Simulation summary

Task: estimate the PBEsol+DMFT result for ilmenite-type lithium niobate (space group R3̄, #148).
Answer: highest long-lived on-site d-electron moment in the paramagnetic (PM) phase 0.000 μ_B and max. d-shell μ_inst 1.366 μ_B